At the r2SCAN meta-GGA level, a (010) slab of MgTiN<sub>2</sub> (space group Fdd2, orthorhombic) shows a surface energy per unit area of 1.29 J m⁻². At the r2SCAN meta-GGA level, a (20-21) slab of ThGa<sub>3</sub> (space group P6<sub>3</sub>/mmc, hexagonal) shows a surface energy per unit area of 1.07 J m⁻². At the r²SCAN+D4 level, a (001) slab of Ti<sub>2</sub>Nb<sub>4</sub>N<sub>3</sub>Cl<sub>5</sub>F (space group Cm, monoclinic) shows a surface energy per unit area of 0.10 J m⁻². According to r2SCAN meta-GGA, a (001) slab of FePd<sub>7</sub> (space group I4/mmm, tetragonal) has a surface energy per unit area of 1.70 J m⁻². According to r²SCAN+rVV10, a (010) slab of RbSiF<sub>5</sub> (space group P2<sub>1</sub>/c, monoclinic) has a surface energy per unit area of 0.32 J m⁻². According to r²SCAN+rVV10, the (0001) surface of NdSiC6 (space group P6/mmm) has a surface energy per unit area of 0.25 J m⁻². At the r²SCAN+rVV10 level, a (110) slab of Cu<sub>4</sub>ZnGa<sub>2</sub>GeS<sub>8</sub> (space group P-42m, tetragonal) (remark: may be polar) shows a surface energy per unit area of 0.77 J m⁻². According to r2SCAN meta-GGA, a (010) slab of BaIrO<sub>2</sub> (space group Cmcm, orthorhombic) has a surface energy per unit area of 0.65 J m⁻². At the r²SCAN+rVV10 level, the (101) surface of Mg3Rh2Cu2CdSb4 (space group P-4m2) shows a surface energy per unit area of 1.12 J m⁻². At the r²SCAN+rVV10 level, a (10-10) slab of silicon diiodide (space group P6<sub>3</sub>/m, hexagonal) shows a surface energy per unit area of 0.05 J m⁻². According to r2SCAN meta-GGA, a (111) slab of ThPt<sub>3</sub> (space group Pm-3m, cubic) has a surface energy per unit area of 1.25 J m⁻². At the r2SCAN meta-GGA level, a (110) slab of K<sub>3</sub>PtO<sub>4</sub> (space group C2/m, monoclinic) (remark: perhaps lowered by a distortion) shows a surface energy per unit area of 0.24 J m⁻². At the r2SCAN meta-GGA level, the (10-11) surface of Sc2Ti3Ge3 (space group P63/mcm) shows a surface energy per unit area of 1.45 J m⁻². At the r2SCAN meta-GGA level, a (110) slab of Pd<sub>4</sub>TlSb<sub>12</sub> (space group Im-3, cubic) shows a surface energy per unit area of 0.48 J m⁻². At the r2SCAN meta-GGA level, a (112) slab of silicon(IV) sulfide (space group I4<sub>1</sub>/acd, tetragonal) shows a surface energy per unit area of 0.60 J m⁻². At the r²SCAN+U+rVV10 level, a (010) slab of copper(I) perrhenate (space group Pnma, orthorhombic) (remark: may be polar) shows a surface energy per unit area of 0.70 J m⁻².